Relaxed structures from a DFT study of these cases:
- MoO2Cl2 adsorbed on a full inhibitor layer of acetic acid (bound by AcOH → C2H3O2* + ½ H2; 7.2 per nm²) on bare Pt(111)
- the reaction MoO2Cl2 → MoO2Cl* + Cl* at a full inhibitor layer of acetic acid (bound by AcOH → C2H3O2* + ½ H2; 7.2 per nm²) on bare Pt(111)
- the reaction [C2H3O2]* + MoO2Cl2 → Cl* + [C2H3O2]MoO2Cl* at a full inhibitor layer of acetic acid (bound by AcOH → C2H3O2* + ½ H2; 7.2 per nm²) on bare Pt(111)
- MoO2Cl2 adsorbed on a full inhibitor layer of acetic acid (bound by AcOH → C2H3O2* + ½ H2; 7.2 per nm²), less one molecule per cell, on bare Pt(111)
- the reaction MoO2Cl2 → MoO2Cl* + Cl* at a full inhibitor layer of acetic acid (bound by AcOH → C2H3O2* + ½ H2; 7.2 per nm²), less one molecule per cell, on bare Pt(111)

They can include metastable forms and reference structures, such as a clean host or a free molecule. Learned potentials proposed many of the starting structures, and made any amorphous part.

A slab (C24Cl2H36MoO26Pt100), relaxed in r2SCAN+rVV10 with the first 50 atoms held:
189
Lattice="13.878 0 0 -6.939 12.0187 0 0 0 30" pbc="T T F"
Pt 0 1.602 6
Pt 2.776 1.602 6
Pt 5.551 1.602 6
Pt 8.327 1.602 6
Pt 11.102 1.602 6
Pt -1.388 4.006 6
Pt 1.388 4.006 6
Pt 4.163 4.006 6
Pt 6.939 4.006 6
Pt 9.715 4.006 6
Pt -2.776 6.41 6
Pt 0 6.41 6
Pt 2.776 6.41 6
Pt 5.551 6.41 6
Pt 8.327 6.41 6
Pt -4.163 8.814 6
Pt -1.388 8.814 6
Pt 1.388 8.814 6
Pt 4.163 8.814 6
Pt 6.939 8.814 6
Pt -5.551 11.217 6
Pt -2.776 11.217 6
Pt 0 11.217 6
Pt 2.776 11.217 6
Pt 5.551 11.217 6
Pt 1.388 0.801 8.266
Pt 4.163 0.801 8.266
Pt 6.939 0.801 8.266
Pt 9.715 0.801 8.266
Pt 12.49 0.801 8.266
Pt 0 3.205 8.266
Pt 2.776 3.205 8.266
Pt 5.551 3.205 8.266
Pt 8.327 3.205 8.266
Pt 11.102 3.205 8.266
Pt -1.388 5.609 8.266
Pt 1.388 5.609 8.266
Pt 4.163 5.609 8.266
Pt 6.939 5.609 8.266
Pt 9.715 5.609 8.266
Pt -2.776 8.012 8.266
Pt 0 8.012 8.266
Pt 2.776 8.012 8.266
Pt 5.551 8.012 8.266
Pt 8.327 8.012 8.266
Pt -4.163 10.416 8.266
Pt -1.388 10.416 8.266
Pt 1.388 10.416 8.266
Pt 4.163 10.416 8.266
Pt 6.939 10.416 8.266
Pt 0.01 0.032 10.517
Pt 5.558 0 10.534
Pt -1.377 2.394 10.508
Pt 1.425 2.4 10.514
Pt 4.169 2.437 10.512
Pt 6.927 2.384 10.544
Pt 9.693 2.383 10.541
Pt -0.045 4.793 10.548
Pt 2.745 4.825 10.547
Pt 5.556 4.804 10.512
Pt 8.307 4.814 10.509
Pt 11.073 4.778 10.544
Pt -1.419 7.23 10.507
Pt 1.328 7.189 10.516
Pt 4.128 7.218 10.55
Pt 6.9 7.201 10.508
Pt 9.708 7.178 10.498
Pt -2.776 9.624 10.465
Pt 2.761 9.591 10.508
Pt 5.548 9.609 10.548
Pt 8.292 9.628 10.483
Pt -4.151 12.009 10.542
Pt 1.419 11.991 10.517
Pt 4.188 12.013 10.549
Pt 0.005 9.619 10.562
Pt -4.209 8.812 12.68
Pt 8.28 1.541 12.809
Pt 0.022 1.634 12.806
Pt 2.79 1.614 12.795
Pt 5.507 1.595 12.805
Pt 11.081 1.562 12.794
Pt -1.523 3.953 12.825
Pt 1.312 4.018 12.793
Pt 4.118 4.047 12.796
Pt 6.892 3.996 12.795
Pt 9.601 3.979 12.801
Pt -2.876 6.412 12.8
Pt -0.158 6.371 12.809
Pt 2.645 6.419 12.805
Pt 5.47 6.406 12.803
Pt 8.27 6.437 12.785
Pt -1.458 8.819 12.794
Pt 1.313 8.795 12.812
Pt 4.125 8.802 12.816
Pt 6.901 8.789 12.797
Pt -5.55 11.205 12.791
Pt -2.817 11.178 12.798
Pt -0.013 11.2 12.815
Pt 2.8 11.177 12.795
Pt 5.605 11.226 12.811
O 11.124 1.703 14.846
O 1.287 3.882 14.839
O 8.21 1.314 14.887
O 3.038 1.569 14.867
O 5.3 1.587 14.885
O 0.266 1.861 14.921
O -1.732 3.723 14.935
O 7.102 4 14.878
O 9.365 4.02 14.876
O 4.206 4.271 14.868
O 5.326 6.244 14.88
O -0.439 6.314 14.89
O -2.706 6.402 14.868
O 2.456 6.586 14.871
O 8.261 6.675 14.878
O 1.337 8.557 14.887
O 7.087 8.609 14.887
O -1.615 8.991 14.887
O 4.137 9.054 14.894
O -2.787 10.926 14.886
O 3.008 11.02 14.869
O -5.696 11.191 14.859
O 5.917 11.296 14.894
O 0.141 11.366 14.893
C 7.678 0.314 15.441
C 4.164 1.546 15.434
C 11.582 2.715 15.443
C 0.833 2.865 15.435
C 8.233 4.04 15.432
C 4.728 5.274 15.426
C -1.579 6.344 15.434
C 1.842 7.535 15.432
C 7.71 7.662 15.436
C -2.241 9.934 15.441
C 3.627 10.076 15.433
C 7.059 11.257 15.429
C 7.767 0.282 16.941
C 4.148 1.475 16.933
C 11.45 2.66 16.939
C 0.974 2.915 16.928
C 8.236 4.097 16.933
C 4.606 5.313 16.921
C -1.592 6.322 16.935
C 1.726 7.433 16.924
C 7.835 7.743 16.934
C -2.379 9.84 16.936
C 3.744 10.185 16.928
C 7.083 11.274 16.931
H 8.8 0.467 17.236
H 10.473 2.254 17.193
H 1.966 3.284 17.182
H 3.559 5.162 17.181
H 1.33 6.45 17.178
H 8.396 8.644 17.187
H -2.929 8.929 17.176
H 4.118 11.178 17.174
H 13.37 0.048 17.297
H 4.988 0.882 17.287
H 3.209 1.047 17.278
H 12.211 1.982 17.328
H 4.234 2.482 17.344
H 8.142 3.08 17.318
H 0.25 3.624 17.33
H 9.17 4.524 17.291
H 7.388 4.679 17.287
H -0.931 5.539 17.304
H -2.605 6.176 17.304
H 4.958 6.262 17.319
H 8.347 6.87 17.329
H -1.203 7.272 17.302
H 1.074 8.211 17.316
H 4.41 9.418 17.318
H 6.693 10.325 17.297
H -2.906 10.703 17.333
H 0.493 11.341 17.327
H -5.78 11.419 17.294
H 7.144 1.079 17.35
H 0.814 1.938 17.376
H 11.585 3.641 17.387
H 5.178 4.493 17.358
H 2.716 7.525 17.371
H 6.842 7.832 17.378
H -1.389 9.759 17.388
H 2.755 10.07 17.374
O 0.862 5.235 19.381
O 3.161 3.683 19.506
Mo 2.302 4.951 20.226
Cl 3.576 6.84 20.228
Cl 1.853 4.46 22.392

A slab (C24Cl2H36MoO26Pt100), relaxed in r2SCAN+rVV10 with the first 50 atoms held:
189
Lattice="13.878 0 0 -6.939 12.0187 0 0 0 30" pbc="T T F"
Pt 0 1.602 6
Pt 2.776 1.602 6
Pt 5.551 1.602 6
Pt 8.327 1.602 6
Pt 11.102 1.602 6
Pt -1.388 4.006 6
Pt 1.388 4.006 6
Pt 4.163 4.006 6
Pt 6.939 4.006 6
Pt 9.715 4.006 6
Pt -2.776 6.41 6
Pt 0 6.41 6
Pt 2.776 6.41 6
Pt 5.551 6.41 6
Pt 8.327 6.41 6
Pt -4.163 8.814 6
Pt -1.388 8.814 6
Pt 1.388 8.814 6
Pt 4.163 8.814 6
Pt 6.939 8.814 6
Pt -5.551 11.217 6
Pt -2.776 11.217 6
Pt 0 11.217 6
Pt 2.776 11.217 6
Pt 5.551 11.217 6
Pt 1.388 0.801 8.266
Pt 4.163 0.801 8.266
Pt 6.939 0.801 8.266
Pt 9.715 0.801 8.266
Pt 12.49 0.801 8.266
Pt 0 3.205 8.266
Pt 2.776 3.205 8.266
Pt 5.551 3.205 8.266
Pt 8.327 3.205 8.266
Pt 11.102 3.205 8.266
Pt -1.388 5.609 8.266
Pt 1.388 5.609 8.266
Pt 4.163 5.609 8.266
Pt 6.939 5.609 8.266
Pt 9.715 5.609 8.266
Pt -2.776 8.012 8.266
Pt 0 8.012 8.266
Pt 2.776 8.012 8.266
Pt 5.551 8.012 8.266
Pt 8.327 8.012 8.266
Pt -4.163 10.416 8.266
Pt -1.388 10.416 8.266
Pt 1.388 10.416 8.266
Pt 4.163 10.416 8.266
Pt 6.939 10.416 8.266
Pt 0.014 0.036 10.517
Pt 5.562 0.005 10.534
Pt 11.131 0.001 10.548
Pt -1.37 2.401 10.509
Pt 1.429 2.404 10.515
Pt 4.174 2.437 10.511
Pt 6.934 2.39 10.545
Pt 9.699 2.39 10.541
Pt -0.035 4.798 10.546
Pt 2.755 4.826 10.544
Pt 5.562 4.806 10.515
Pt 8.313 4.819 10.512
Pt 11.082 4.784 10.543
Pt -1.414 7.233 10.505
Pt 1.335 7.194 10.514
Pt 4.136 7.222 10.548
Pt 6.905 7.205 10.51
Pt 9.711 7.181 10.5
Pt -2.772 9.628 10.465
Pt 2.764 9.596 10.507
Pt 5.551 9.615 10.548
Pt 8.295 9.631 10.484
Pt -4.149 12.012 10.545
Pt 1.423 11.997 10.516
Pt 0.009 9.624 10.56
Pt -4.192 8.824 12.68
Pt 2.807 1.633 12.797
Pt 5.522 1.614 12.804
Pt 8.292 1.553 12.81
Pt 11.096 1.576 12.793
Pt 0.038 1.652 12.81
Pt -1.513 3.967 12.825
Pt 1.325 4.035 12.792
Pt 6.903 4.016 12.801
Pt 9.609 3.99 12.8
Pt 4.13 4.069 12.799
Pt -2.862 6.424 12.798
Pt -0.143 6.386 12.804
Pt 2.663 6.44 12.797
Pt 5.483 6.425 12.807
Pt 8.285 6.452 12.791
Pt -1.442 8.834 12.792
Pt 1.332 8.811 12.809
Pt 4.147 8.827 12.814
Pt 6.925 8.805 12.797
Pt -5.527 11.226 12.793
Pt -2.797 11.191 12.801
Pt 0.002 11.214 12.815
Pt 2.819 11.192 12.793
Pt 5.629 11.244 12.812
O 11.143 1.714 14.844
O 1.307 3.902 14.84
O 8.23 1.324 14.888
O 3.06 1.582 14.871
O 5.323 1.599 14.884
O 0.291 1.879 14.933
O -1.712 3.734 14.937
O 7.126 4.01 14.887
O 9.389 4.033 14.872
O 4.224 4.278 14.872
O -0.422 6.329 14.888
O 5.342 6.252 14.883
O -2.688 6.417 14.867
O 2.479 6.591 14.857
O 8.263 6.689 14.886
O 1.36 8.564 14.884
O 7.091 8.623 14.881
O -1.591 9.002 14.885
O 4.155 9.07 14.889
O -2.758 10.939 14.89
O 3.028 11.036 14.861
O -5.676 11.201 14.861
O 5.937 11.311 14.893
O 0.164 11.374 14.892
C 7.699 0.323 15.442
C 4.188 1.559 15.432
C 11.601 2.725 15.442
C 0.857 2.886 15.438
C 8.26 4.049 15.435
C 4.755 5.278 15.431
C -1.561 6.361 15.43
C 1.87 7.542 15.422
C 7.697 7.67 15.441
C -2.207 9.949 15.442
C 3.647 10.094 15.428
C 7.078 11.266 15.43
C 7.791 0.288 16.942
C 4.176 1.493 16.933
C 11.469 2.668 16.939
C 1.005 2.945 16.934
C 8.28 4.096 16.936
C 4.669 5.3 16.929
C -1.573 6.342 16.933
C 1.779 7.439 16.915
C 7.777 7.741 16.941
C -2.323 9.859 16.94
C 3.765 10.207 16.92
C 7.1 11.28 16.932
H 8.829 0.442 17.235
H 10.514 2.215 17.195
H 1.98 3.362 17.178
H 3.631 5.148 17.224
H 1.419 6.445 17.178
H 8.379 8.61 17.214
H -2.92 8.979 17.188
H 4.136 11.203 17.162
H 13.404 0.068 17.296
H 5.028 0.92 17.289
H 3.246 1.048 17.28
H 12.263 2.031 17.332
H 4.248 2.508 17.328
H 8.266 3.073 17.313
H 0.245 3.617 17.334
H 5.258 4.473 17.33
H 7.404 4.619 17.311
H 9.191 4.582 17.28
H -0.931 5.538 17.291
H -2.588 6.216 17.305
H 5.033 6.241 17.333
H 8.233 6.844 17.349
H -1.161 7.282 17.299
H 2.782 7.56 17.332
H 1.121 8.205 17.319
H 4.428 9.443 17.318
H 6.687 10.341 17.3
H -2.799 10.746 17.348
H -5.76 11.401 17.296
H 0.492 11.357 17.332
H 7.195 1.104 17.352
H 0.888 1.961 17.383
H 11.553 3.658 17.381
H 6.779 7.882 17.36
H -1.333 9.724 17.375
H 2.777 10.096 17.369
O 4.634 7.826 19.26
Cl 2.382 5.591 20.053
Cl 1.814 9.211 20.176
Mo 3.407 7.596 20.409
O 4.045 7.644 21.966

A slab (C24H36O24Pt100), relaxed in r2SCAN+rVV10 with the first 50 atoms held:
184
Lattice="13.878 0 0 -6.939 12.0187 0 0 0 25" pbc="T T F"
Pt 0 1.602 6
Pt 2.776 1.602 6
Pt 5.551 1.602 6
Pt 8.327 1.602 6
Pt 11.102 1.602 6
Pt -1.388 4.006 6
Pt 1.388 4.006 6
Pt 4.163 4.006 6
Pt 6.939 4.006 6
Pt 9.715 4.006 6
Pt -2.776 6.41 6
Pt 0 6.41 6
Pt 2.776 6.41 6
Pt 5.551 6.41 6
Pt 8.327 6.41 6
Pt -4.163 8.814 6
Pt -1.388 8.814 6
Pt 1.388 8.814 6
Pt 4.163 8.814 6
Pt 6.939 8.814 6
Pt -5.551 11.217 6
Pt -2.776 11.217 6
Pt 0 11.217 6
Pt 2.776 11.217 6
Pt 5.551 11.217 6
Pt 1.388 0.801 8.266
Pt 4.163 0.801 8.266
Pt 6.939 0.801 8.266
Pt 9.715 0.801 8.266
Pt 12.49 0.801 8.266
Pt 0 3.205 8.266
Pt 2.776 3.205 8.266
Pt 5.551 3.205 8.266
Pt 8.327 3.205 8.266
Pt 11.102 3.205 8.266
Pt -1.388 5.609 8.266
Pt 1.388 5.609 8.266
Pt 4.163 5.609 8.266
Pt 6.939 5.609 8.266
Pt 9.715 5.609 8.266
Pt -2.776 8.012 8.266
Pt 0 8.012 8.266
Pt 2.776 8.012 8.266
Pt 5.551 8.012 8.266
Pt 8.327 8.012 8.266
Pt -4.163 10.416 8.266
Pt -1.388 10.416 8.266
Pt 1.388 10.416 8.266
Pt 4.163 10.416 8.266
Pt 6.939 10.416 8.266
Pt 0.028 0.032 10.528
Pt 5.566 -0.001 10.543
Pt -1.36 2.395 10.522
Pt 1.44 2.396 10.523
Pt 4.181 2.442 10.52
Pt -0.026 4.778 10.529
Pt 5.57 4.807 10.519
Pt 8.331 4.79 10.478
Pt -1.421 7.226 10.523
Pt 1.369 7.201 10.481
Pt 6.898 7.201 10.491
Pt 9.712 7.202 10.465
Pt -5.56 9.634 10.462
Pt -2.766 9.628 10.484
Pt 2.77 9.601 10.524
Pt 5.537 9.637 10.515
Pt 1.429 11.995 10.518
Pt 11.138 0.014 10.567
Pt 6.938 2.383 10.552
Pt 9.714 2.386 10.551
Pt 2.764 4.824 10.551
Pt 11.093 4.798 10.555
Pt 4.151 7.226 10.564
Pt 0.016 9.615 10.566
Pt -4.138 12.015 10.562
Pt -0.059 6.407 12.731
Pt 8.316 6.451 12.71
Pt -4.191 8.786 12.698
Pt 6.987 8.793 12.736
Pt 0.069 1.642 12.825
Pt 2.842 1.615 12.807
Pt 5.561 1.633 12.806
Pt 8.341 1.559 12.811
Pt 11.137 1.58 12.814
Pt -1.463 4.003 12.829
Pt 1.362 4.034 12.798
Pt 6.947 4.04 12.793
Pt 9.649 4.018 12.8
Pt 4.169 4.087 12.813
Pt -2.8 6.426 12.842
Pt 2.71 6.444 12.802
Pt 5.562 6.455 12.83
Pt -1.413 8.819 12.801
Pt 1.364 8.794 12.821
Pt 4.216 8.826 12.827
Pt -5.488 11.192 12.803
Pt -2.757 11.175 12.823
Pt 0.036 11.214 12.818
Pt 2.859 11.178 12.8
Pt 5.678 11.221 12.822
O 1.299 3.9 14.843
O -3.233 6.554 14.817
O -1.565 8.972 14.848
O 8.247 1.345 14.874
O 3.088 1.572 14.871
O 5.35 1.606 14.875
O 11.179 1.752 14.858
O 0.313 1.861 14.925
O -1.688 3.779 14.891
O 7.154 4.087 14.865
O 9.41 4.062 14.869
O 4.279 4.312 14.877
H -0.604 6.345 14.854
O 5.399 6.29 14.89
O 2.501 6.563 14.856
O 1.383 8.529 14.893
O 4.198 9.074 14.905
O -2.732 10.907 14.9
O 3.05 11.029 14.861
O -5.637 11.076 14.862
O 5.984 11.249 14.915
O 0.194 11.388 14.883
C 7.714 0.346 15.434
C 4.218 1.549 15.432
C 11.635 2.78 15.435
C 0.862 2.877 15.447
C 8.284 4.136 15.432
C 4.816 5.311 15.438
C 1.922 7.523 15.445
C -2.206 9.888 15.438
C 3.675 10.095 15.439
C 7.126 11.162 15.448
C -2.511 6.362 15.9
C -1.019 6.353 15.877
H -0.645 5.498 16.431
H -0.683 7.246 16.397
C 7.788 0.33 16.932
C 4.22 1.458 16.929
C 11.529 2.783 16.93
C 1.014 2.923 16.935
C 8.267 4.332 16.917
C 4.761 5.321 16.936
C 1.89 7.444 16.936
C -2.4 9.698 16.91
C 3.78 10.223 16.93
C 7.181 11.108 16.947
O -3.114 6.257 16.962
H -3.201 8.962 17.037
H 7.793 5.293 17.121
H 8.832 0.42 17.229
H 10.535 2.434 17.209
H 2.036 3.221 17.163
H 4.105 11.236 17.165
H 5.037 0.819 17.256
H 3.269 1.071 17.285
H 7.255 1.199 17.321
H 12.258 2.073 17.327
H 4.375 2.457 17.34
H -2.154 3.772 17.342
H 9.274 4.364 17.319
H 5.403 4.522 17.31
H 3.739 5.131 17.262
H 5.113 6.273 17.326
H 1.481 6.484 17.261
H 2.912 7.526 17.309
H 4.478 9.493 17.332
H 6.967 10.084 17.264
H -5.702 11.377 17.292
H 0.419 11.434 17.335
H 0.797 1.955 17.381
H 7.67 3.545 17.381
H 0.367 3.692 17.367
H 1.262 8.218 17.37
H -1.516 9.265 17.381
H 2.796 10.064 17.372
H -2.693 10.629 17.388
H 6.428 11.765 17.377
O -0.08 5.435 18.716
O -0.549 7.593 18.862
C -0.791 6.389 19.136
H -2.84 6.657 19.68
H -2.209 5.024 20.021
C -1.978 6.088 20.025
H -1.75 6.399 21.046

A slab (C24Cl2H36MoO26Pt100), relaxed in r2SCAN+rVV10 with the first 50 atoms held:
189
Lattice="13.878 0 0 -6.939 12.0187 0 0 0 30" pbc="T T F"
Pt 0 1.602 6
Pt 2.776 1.602 6
Pt 5.551 1.602 6
Pt 8.327 1.602 6
Pt 11.102 1.602 6
Pt -1.388 4.006 6
Pt 1.388 4.006 6
Pt 4.163 4.006 6
Pt 6.939 4.006 6
Pt 9.715 4.006 6
Pt -2.776 6.41 6
Pt 0 6.41 6
Pt 2.776 6.41 6
Pt 5.551 6.41 6
Pt 8.327 6.41 6
Pt -4.163 8.814 6
Pt -1.388 8.814 6
Pt 1.388 8.814 6
Pt 4.163 8.814 6
Pt 6.939 8.814 6
Pt -5.551 11.217 6
Pt -2.776 11.217 6
Pt 0 11.217 6
Pt 2.776 11.217 6
Pt 5.551 11.217 6
Pt 1.388 0.801 8.266
Pt 4.163 0.801 8.266
Pt 6.939 0.801 8.266
Pt 9.715 0.801 8.266
Pt 12.49 0.801 8.266
Pt 0 3.205 8.266
Pt 2.776 3.205 8.266
Pt 5.551 3.205 8.266
Pt 8.327 3.205 8.266
Pt 11.102 3.205 8.266
Pt -1.388 5.609 8.266
Pt 1.388 5.609 8.266
Pt 4.163 5.609 8.266
Pt 6.939 5.609 8.266
Pt 9.715 5.609 8.266
Pt -2.776 8.012 8.266
Pt 0 8.012 8.266
Pt 2.776 8.012 8.266
Pt 5.551 8.012 8.266
Pt 8.327 8.012 8.266
Pt -4.163 10.416 8.266
Pt -1.388 10.416 8.266
Pt 1.388 10.416 8.266
Pt 4.163 10.416 8.266
Pt 6.939 10.416 8.266
Pt 9.698 7.201 10.449
Pt 0.019 0.035 10.509
Pt -1.362 2.402 10.524
Pt 1.427 2.411 10.526
Pt 4.166 2.439 10.514
Pt 6.93 2.383 10.528
Pt 9.7 2.395 10.544
Pt 5.545 4.798 10.509
Pt 8.315 4.822 10.504
Pt 11.087 4.77 10.537
Pt -1.403 7.224 10.545
Pt 1.33 7.19 10.527
Pt 6.881 7.199 10.476
Pt -2.792 9.602 10.511
Pt 2.753 9.593 10.506
Pt 5.542 9.61 10.533
Pt 8.302 9.628 10.467
Pt -4.142 12.016 10.543
Pt -1.382 12.008 10.53
Pt 1.419 11.991 10.509
Pt 4.198 12.017 10.546
Pt -0.042 4.803 10.587
Pt 2.733 4.827 10.566
Pt 4.111 7.217 10.554
Pt -0.004 9.611 10.58
Pt 8.253 6.342 12.698
Pt -4.166 8.809 12.698
Pt 6.825 8.816 12.705
Pt 8.286 1.549 12.786
Pt 2.8 1.627 12.804
Pt 5.515 1.596 12.788
Pt 11.08 1.586 12.782
Pt 0.017 1.655 12.808
Pt 1.267 4.027 12.849
Pt 6.865 3.986 12.772
Pt 9.596 3.976 12.832
Pt 4.083 4.068 12.816
Pt -2.909 6.393 12.76
Pt 2.586 6.404 12.83
Pt 5.431 6.408 12.778
Pt 1.289 8.775 12.835
Pt 4.085 8.794 12.816
Pt -5.522 11.223 12.751
Pt -2.779 11.187 12.809
Pt 0.012 11.194 12.817
Pt 2.815 11.177 12.778
Pt 5.62 11.262 12.812
Pt -1.555 3.987 12.878
Pt -0.239 6.375 12.908
Pt -1.459 8.794 12.86
Cl 8.103 7.901 14.569
O 8.27 1.357 14.849
O 11.136 1.67 14.813
O 7.058 3.978 14.821
O 5.379 6.263 14.847
O -5.6 11.086 14.791
O 3.062 11.061 14.842
O 3.095 1.587 14.883
O 5.358 1.627 14.859
O 0.277 1.778 14.9
O 1.289 3.806 14.911
O 9.318 4.069 14.923
O 4.226 4.309 14.891
O 2.515 6.604 14.894
O 1.402 8.578 14.914
O -1.511 9.05 14.925
O 4.188 9.1 14.898
O -2.675 10.992 14.876
O 6.023 11.199 14.915
O 0.24 11.395 14.889
O -1.744 3.7 14.982
O -0.365 6.252 15.123
C 7.794 0.34 15.424
C 4.231 1.612 15.428
C 8.165 3.992 15.434
C 4.801 5.3 15.425
C 3.721 10.152 15.42
C 7.177 11.09 15.412
C 11.603 2.655 15.453
C 0.862 2.751 15.456
C 1.988 7.602 15.459
C -2.013 10.081 15.453
C -1.078 6.2 16.131
O -2.327 6.553 16.167
O -4.1 8.449 16.779
C 7.996 0.288 16.911
C 4.246 1.649 16.929
C 11.516 2.491 16.936
C 1.044 2.651 16.943
C 8.053 3.931 16.922
C 4.796 5.334 16.925
C -1.788 10.285 16.92
C 3.944 10.37 16.889
C 7.303 10.891 16.896
C 2.135 7.649 16.952
H 4.289 11.394 17.025
H 9.001 0.633 17.144
H 7.136 9.832 17.112
H -1.348 11.269 17.055
H 1.278 1.624 17.212
H 12.202 1.695 17.233
H 10.511 2.181 17.209
H 7.225 3.274 17.185
H 0.504 5.26 17.188
H 3.16 7.946 17.17
H -5.563 11.133 17.212
H 3.604 0.861 17.322
H 5.257 1.533 17.308
H 3.854 2.611 17.252
H 1.836 3.321 17.266
H 5.367 4.485 17.299
H 7.825 4.931 17.304
H 3.77 5.235 17.277
H 5.24 6.257 17.292
H -1.128 9.521 17.319
H 4.678 9.668 17.278
H 0.903 11.298 17.282
H 7.295 0.964 17.403
H 0.12 2.939 17.442
H 8.97 3.602 17.394
C -0.441 5.74 17.412
H 1.985 6.663 17.376
H 1.443 8.365 17.389
H -2.742 10.252 17.444
H 3.004 10.257 17.427
H 6.567 11.482 17.438
H 11.741 3.413 17.454
Mo -3.458 7.194 17.729
H -1.111 5.067 17.94
H -0.283 6.602 18.065
O 10.503 5.245 18.308
O -2.37 7.928 18.784
Cl 8.373 7.116 18.925
C 10.37 4.569 19.448
O 9.952 3.429 19.469
H -2.075 5.741 20.536
C 10.822 5.29 20.69
H 10.128 6.107 20.899
H 10.842 4.603 21.532

A slab (C24H36O24Pt100), relaxed in r2SCAN+rVV10 with the first 50 atoms held:
184
Lattice="13.878 0 0 -6.939 12.0187 0 0 0 25" pbc="T T F"
Pt 0 1.602 6
Pt 2.776 1.602 6
Pt 5.551 1.602 6
Pt 8.327 1.602 6
Pt 11.102 1.602 6
Pt -1.388 4.006 6
Pt 1.388 4.006 6
Pt 4.163 4.006 6
Pt 6.939 4.006 6
Pt 9.715 4.006 6
Pt -2.776 6.41 6
Pt 0 6.41 6
Pt 2.776 6.41 6
Pt 5.551 6.41 6
Pt 8.327 6.41 6
Pt -4.163 8.814 6
Pt -1.388 8.814 6
Pt 1.388 8.814 6
Pt 4.163 8.814 6
Pt 6.939 8.814 6
Pt -5.551 11.217 6
Pt -2.776 11.217 6
Pt 0 11.217 6
Pt 2.776 11.217 6
Pt 5.551 11.217 6
Pt 1.388 0.801 8.266
Pt 4.163 0.801 8.266
Pt 6.939 0.801 8.266
Pt 9.715 0.801 8.266
Pt 12.49 0.801 8.266
Pt 0 3.205 8.266
Pt 2.776 3.205 8.266
Pt 5.551 3.205 8.266
Pt 8.327 3.205 8.266
Pt 11.102 3.205 8.266
Pt -1.388 5.609 8.266
Pt 1.388 5.609 8.266
Pt 4.163 5.609 8.266
Pt 6.939 5.609 8.266
Pt 9.715 5.609 8.266
Pt -2.776 8.012 8.266
Pt 0 8.012 8.266
Pt 2.776 8.012 8.266
Pt 5.551 8.012 8.266
Pt 8.327 8.012 8.266
Pt -4.163 10.416 8.266
Pt -1.388 10.416 8.266
Pt 1.388 10.416 8.266
Pt 4.163 10.416 8.266
Pt 6.939 10.416 8.266
Pt 0.027 0.032 10.521
Pt -1.363 2.398 10.519
Pt 1.439 2.398 10.519
Pt 4.181 2.442 10.521
Pt 6.938 2.38 10.549
Pt 9.711 2.387 10.548
Pt -0.027 4.779 10.528
Pt 5.569 4.806 10.515
Pt 8.331 4.79 10.476
Pt -1.423 7.228 10.532
Pt 1.368 7.202 10.481
Pt 6.902 7.2 10.488
Pt 9.717 7.2 10.473
Pt -5.557 9.633 10.465
Pt -2.767 9.627 10.488
Pt 2.767 9.6 10.523
Pt 5.539 9.635 10.513
Pt -1.374 12.016 10.543
Pt 1.427 11.991 10.52
Pt 11.135 0.012 10.562
Pt 2.764 4.824 10.551
Pt 11.094 4.8 10.562
Pt 4.149 7.225 10.559
Pt 0.011 9.612 10.572
Pt -4.139 12.016 10.56
Pt -0.058 6.41 12.732
Pt 8.319 6.447 12.713
Pt -4.194 8.78 12.708
Pt 6.987 8.786 12.736
Pt 0.064 1.643 12.81
Pt 2.838 1.618 12.805
Pt 5.556 1.63 12.805
Pt 8.338 1.552 12.809
Pt 11.134 1.574 12.801
Pt -1.466 4.003 12.837
Pt 1.362 4.038 12.794
Pt 6.945 4.033 12.782
Pt 9.648 4.016 12.8
Pt 4.168 4.092 12.818
Pt 2.708 6.448 12.802
Pt 5.561 6.452 12.817
Pt -1.424 8.817 12.821
Pt 1.351 8.797 12.826
Pt 4.21 8.822 12.817
Pt -5.496 11.188 12.8
Pt -2.768 11.177 12.819
Pt 0.027 11.212 12.822
Pt 2.854 11.172 12.806
Pt 5.675 11.214 12.808
Pt -2.795 6.423 12.87
O 11.158 1.736 14.841
O 1.292 3.901 14.845
O 7.138 4.073 14.844
O -5.656 11.106 14.848
O 8.245 1.34 14.873
O 3.084 1.599 14.87
O 5.346 1.611 14.872
O 0.304 1.861 14.909
O -1.703 3.759 14.915
O 9.394 4.063 14.867
O 4.289 4.334 14.883
H -0.547 6.098 14.903
O 5.422 6.303 14.862
O -3.185 6.515 14.865
O 2.504 6.568 14.868
O 1.388 8.537 14.912
O -1.612 8.987 14.873
O 4.212 9.057 14.879
O -2.76 10.933 14.886
O 3.072 11.015 14.869
O 5.966 11.274 14.874
O 0.188 11.385 14.887
C 7.71 0.344 15.435
C 4.214 1.577 15.431
C 11.598 2.76 15.434
C 0.851 2.872 15.433
C 8.264 4.146 15.419
C 4.848 5.331 15.432
C -2.259 9.912 15.445
C 3.718 10.084 15.432
C 7.104 11.217 15.431
C 1.938 7.535 15.452
C -2.463 6.288 15.935
C -0.964 6.313 15.9
H -0.649 7.314 16.187
H -0.576 5.585 16.608
C 7.799 0.323 16.932
C 4.211 1.527 16.929
C 11.43 2.749 16.925
C 0.979 2.907 16.928
C 8.224 4.399 16.892
C 4.832 5.367 16.929
C -2.495 9.755 16.911
C 3.895 10.202 16.916
C 7.132 11.245 16.919
H 7.788 5.389 17.039
O -3.037 6.126 17.005
C 1.942 7.468 16.952
H -3.472 9.276 17.062
H 4.192 11.226 17.14
H 8.85 0.228 17.205
H 10.446 2.346 17.159
H 1.943 3.34 17.188
H 3.325 1.004 17.283
H 5.113 1.039 17.29
H 7.433 1.269 17.331
H 4.194 2.552 17.305
H 0.2 3.557 17.33
H 11.539 3.751 17.336
H 9.221 4.407 17.316
H 5.404 4.514 17.298
H 3.803 5.255 17.27
H 5.278 6.293 17.302
H 1.617 6.477 17.267
H 2.965 7.615 17.302
H 4.648 9.498 17.273
H 6.922 10.233 17.286
H -5.75 11.504 17.271
H 0.295 11.508 17.343
H 6.378 11.937 17.29
H 0.875 1.912 17.353
H 12.178 2.079 17.354
H 7.579 3.665 17.377
H 1.29 8.229 17.376
H -1.734 9.119 17.359
H 2.938 10.015 17.405
H -2.529 10.726 17.401
O 6.504 8.076 17.945
O 8.552 8.882 18.197
C 7.67 8.019 18.425
H 8.988 6.442 19.032
H 7.258 6.115 19.381
C 8.04 6.876 19.353
H 8.183 7.273 20.36
